## Zn2Sn2Sb3P in C2
r²SCAN+rVV10 and r²SCAN results
remark: signs depend on the cell's orientation
piezoelectric stress coefficient (e34): -0.04 C/m²
piezoelectric stress coefficient (e36): -0.05 C/m²